| Crystal | Case | Method | Remark | Result |
|---|---|---|---|---|
| unsaturated bond on a Si atom bonded to three O atoms, close to the interface of SiO2 on Si0.75Ge0.25(001) strained to match Si | 3.6 Å into the amorphous SiO2 from interface 2, total charge 0, reaction: Si-H + NH3 → Si-NH2 + H2 | HSE | one path at one site in one model; an end point may not be fully relaxed; the products have a lower arrangement; not checked against measurements | product-state energy referenced to the isolated neutral passivated defect and gaseous NH3 -0.02 eV |
| w-aluminium nitride | defect pair of a substitutional Ti impurity at the Al site and a substitutional Ca impurity at the Al site, charge +1, spin 1/2, about C1 symmetry, nucleus: Al with 4 N at 1.85 to 1.90 Å, 1.9 Å from the atom with the most spin, the higher in isotropic coupling's size of 2 such | HSE | the isotropic part lacks core polarization | smallest-magnitude principal component of A(²⁷Al) -26.8 MHz; intermediate-magnitude principal value of the ²⁷Al hyperfine tensor -29.0 MHz; largest-magnitude principal value of the ²⁷Al hyperfine tensor -29.8 MHz |
| HfO2:(Ca,Mo) in the polar Pca2₁ phase, on 3.12% and 3.12% of cation sites respectively | σ = 0, Hf30CaMoO64 SQS (one configuration), homogeneous P reversal through P4_2/nmc | HSE06 on r2SCAN+rVV10 geometries | not checked against measurements | transition-state energy for polarization switching, relative to the initial polar state 50.4 meV per formula unit |
| (0001) face of β-Si3N4 bearing 6.0 NH2 and 6.0 NH per 100 Å² | reaction N-H* + GeH4 → N-GeH3* + H2 (first ligand exchange), 1.50 nm² surface cell | transition-state theory on rev-vdW-DF2//r2SCAN+rVV10 | r2SCAN+rVV10 missed its lab check on barriers | log10 of the reaction rate per free site (s⁻¹) from the gas phase at 1 Torr and 100 °C -19.6; log10 of the reaction rate per free site (s⁻¹) from the gas phase at 1 Torr and 200 °C -15.0; log10 of the reaction rate per free site (s⁻¹) from the gas phase at 1 Torr and 300 °C -12.0; log10 of the reaction rate per free site (s⁻¹) from the gas phase at 1 Torr and 400 °C -9.8; log10 of the rate constant (s⁻¹) for reaction from the adsorbed state at 100 °C -12.0; log10 of the rate constant (s⁻¹) for reaction from the adsorbed state at 200 °C -7.0 |